DFT results

Calculations on the reaction Rh(hfac)(CO)2* + O* → Rh(CF3C(O)CC(CF3)O)(CO)2* + OH* on Rh(211) precovered with 5.6 O per nm² (1.78 nm² cell, hfac: hexafluoroacetylacetonate) with rev-vdW-DF2 yield a transition-state C–H bond length for the bond being broken of 1.44 Å, a forming H-O bond distance at the TS of 1.27 Å, a magnitude of the TS imaginary frequency with the slab atoms held fixed of 1649 1/cm, a Bader charge on the adsorbate in the transition state (net) of -1.25 e and a change in forward activation energy on including zero-point energy of -0.22 eV.

Calculations on BAs (F-43m) with Ge on 3.12% of the As sites (1.1×10²¹ cm⁻³) (periodic array of neutral dopants, at the undoped r2SCAN lattice, no spin-orbit coupling) with HSE06 on r²SCAN geometries (remark: this method missed its lab check) yield a hole Drude effective mass of 0.354 m_e and an unscreened plasma frequency of 2.11 eV.

Calculations on solution-phase oxidation of the Si-Si linkage of SiH(OSiH3)(SiH3)-SiH3 (a molecular cluster representing silicon's native oxide) by H2O2 together with HF in water (cluster + 3 explicit waters, 1 mol dm⁻³ etchant as a preassociated complex, competing non-lowest path, single-step oxidation) with ωB97M-V/C-PCM//B3LYP-D4 (remark: this method missed its lab check) yield an effective activation Gibbs energy at 25 °C (maximum rise above the lowest preceding minimum, reactants included) of 117.2 kJ mol⁻¹.

Calculations on a Ga atom (bonded to 4 O at 1.82 to 1.89 Å) (the 5th highest in coupling of 5 such) in amorphous InGaO_x (In/Ga = 1/5) (pristine structure from quench run 6) with r²SCAN (remark: such values missed their lab check; a learned potential made the glass) yield a ⁷¹Ga quadrupolar coupling constant C_Q of -17.8 MHz and an asymmetry ηQ of the quadrupole coupling tensor of 0.78.

Calculations on the sulfur–vacancy complex (S_C–V_Si) in 4H-SiC (4H polytype, charge -1, spin 1/2, on the hexagonal site of C and the quasi-cubic site of Si, about C1 symmetry, nucleus: C with 4 Si at 1.87 to 1.91 Å, 2.91 Å from the atom with the most spin) with PBEsol on HSE06 geometries yield a ¹³C Fermi contact term a of 12.6 MHz, an axial component b of the carbon-13 hyperfine tensor (A∥ = a + 2b) of 4.81 MHz and a Voronoi spin population of the atom of 0.044 electrons.

With r²SCAN + transition-state theory with a kT/h prefactor, we obtain for a gallium dangling bond back-bonded to three arsenic atoms near the interface of Al2O3 with the (110) surface of In0.5Ga0.5As (1.2 Å into the In0.5Ga0.5As from interface 1, the upper (110) face of In0.5Ga0.5As against Al2O3, total charge 0, reaction: Ga-H → bare Ga + H in a nearby bond) (remark: one path at one site in one model; the bonds that change differ from those named; an end point may not be fully relaxed; the path dips below its end; not checked against measurements) a base-10 logarithm of the reverse rate constant (s⁻¹) including zero-point energy at 125 °C of 9.6 and a base-10 logarithm of the reverse rate constant (s⁻¹) including zero-point energy at 400 °C of 11.2.

Calculations on the silver–aluminum complex (Ag_Zn–Al_Zn) in ZnO (charge +1, C1 symmetry, local vibrational mode: the highest of 8, mainly a stretch of O-Al) with r²SCAN (remark: its lab check passed, but had no case like this) yield a ¹⁶O → ¹⁸O isotope shift of the harmonic frequency for an O atom 1.75 Å from the defect Al atom of -24.6 1/cm.

With r²SCAN on HSE06 geometries, we obtain for Mg on Ti's site next to interstitial H in rutile TiO2 (P42/mnm) (charge 0, spin 1/2, about C1 symmetry, nucleus: O with 3 Ti at 1.92 to 2.01 Å, 2.69 Å from the atom with the most spin) (remark: this charge is never the stable one) a ¹⁷O CQ of 1.33 MHz and a Voronoi spin population of the atom of 0.032 electrons.